{"compound": "Zr3C", "space_group": "#166", "method": "DFT (PBEsol)", "bulk modulus [GPa]": 115}
{"compound": "ordered Hf1.5Zr1.5O", "space_group": "#1", "method": "MACE-MPA-0 (machine-learned potential)", "bulk modulus [GPa]": 154}
{"compound": "AgSO4", "space_group": "#82", "method": "DFT-LDA", "bulk modulus [GPa]": 34}
{"compound": "La4YSn3", "space_group": "#140", "method": "DFT (PBEsol)", "bulk modulus [GPa]": 56}
{"compound": "NaBaSrO6At", "space_group": "#216", "method": "HSE06 hybrid DFT", "bulk modulus [GPa]": 81}
{"compound": "BaCaHgBi2", "space_group": "#36", "method": "DFT (PBEsol)", "bulk modulus [GPa]": 33}
{"compound": "PbCdSn2Te4", "space_group": "Pmmm", "method": "r2SCAN meta-GGA", "bulk modulus [GPa]": 46}
{"compound": "La3CSb", "space_group": "P63/mmc", "method": "PET-MAD-S 1.6 (machine-learned potential)", "bulk modulus [GPa]": 37}
{"compound": "MgZnHg2SeTe3", "space_group": "#25", "method": "GAM", "bulk modulus [GPa]": 31}
{"compound": "La4H3FCl8", "space_group": "#44", "method": "rVV10", "bulk modulus [GPa]": 30}
{"compound": "Mg3HfAu4", "space_group": "#123", "method": "DFT (PBEsol)", "bulk modulus [GPa]": 99}
{"compound": "PbSn2S2Se", "space_group": "#36", "method": "DFT (PBEsol)", "bulk modulus [GPa]": 36}
{"compound": "ordered CdSe0.5Te0.5", "space_group": "#122", "method": "HSE06 hybrid DFT", "bulk modulus [GPa]": 45}
{"compound": "SrAuZn3", "space_group": "#107", "method": "PET-OMat-S (machine-learned potential)", "bulk modulus [GPa]": 55}
{"compound": "CsRbMgFeH6", "space_group": "#156", "method": "DFT-LDA", "bulk modulus [GPa]": 25}
{"compound": "Ca2Pd3Bi", "space_group": "R-3m", "method": "DFT (PBEsol)", "bulk modulus [GPa]": 88}